Task: estimate the DD-RSH-CAM result for substitutional Ir on the Hf site in o-HfO2 (space group Pca21, orthorhombic) (remark: the carriers may be the host's own; a charge may not be stable).
Answer: highest stable charge 3 e

Task: estimate the HSE06 result for interstitial P in bixbyite Dy2O3 (remark: a lower state may be missing; this method missed its lab check).
Answer: highest stable charge 5 e and lowest stable charge -3 e

Task: estimate the DD-RSH-CAM result for substitutional H on the C site in 4H-SiC (space group P63mc, hexagonal) (lattice site of multiplicity 2 and Wyckoff letter a, bonded to 4 Si, bond lengths averaging 1.89 Å).
Answer: highest stable charge 3 e and lowest stable charge -1 e

Task: estimate the r²SCAN+rVV10 with HSE06 band edges result for interstitial P in rhombohedral Sb2Te3 (space group R-3m) (remark: a lower state may be missing; this method missed its lab check).
Answer: highest stable charge 0.00 e and lowest stable charge -1 e

Q: What does r²SCAN with HSE06 band edges give for substitutional Ta on the Ga site in CuAu-ordered Ga0.5Al0.5As (ordered alloy)?
A: The highest stable charge is 2 e and the lowest stable charge is 0.00 e.

Task: estimate the HSE06 result for interstitial Mg in ZnInGaO4 (space group R3m, rhombohedral) (remark: a further charge may be stable; a lower state may be missing; this method missed its lab check).
Answer: highest stable charge 2 e and lowest stable charge 0.00 e

Task: estimate the HSE06 result for substitutional Li on the W site in 2H-WSe2 (remark: a lower state may be missing).
Answer: highest stable charge 0.00 e

Task: estimate the DD-RSH-CAM result for substitutional B on the Cd site in zinc-blende CdS (remark: a further charge may be stable; this method missed its lab check).
Answer: highest stable charge 1 e and lowest stable charge 0.00 e

Task: estimate the r²SCAN with HSE06 band edges result for substitutional Hg on the Ga site in GaN (remark: this method missed its lab check).
Answer: highest stable charge 0.00 e and lowest stable charge -1 e

Q: What does r²SCAN with HSE06 band edges give for interstitial B in diamond cubic Si (space group Fd-3m) (remark: a lower state may be missing; the guest may have taken a host atom's site; a further charge may be stable)?
A: The highest stable charge is 1 e.

Task: estimate the r²SCAN+rVV10 with HSE06 band edges result for substitutional Br on the S site in 2H-WS2 (space group P63/mmc, hexagonal) (remark: this method missed its lab check).
Answer: highest stable charge 1 e and lowest stable charge 0.00 e

Task: estimate the HSE06 result for interstitial Ni in ordered In0.75Al0.25As (space group P-43m, cubic) (ordered alloy) (remark: a lower state may be missing; this method missed its lab check).
Answer: highest stable charge 1 e and lowest stable charge 0.00 e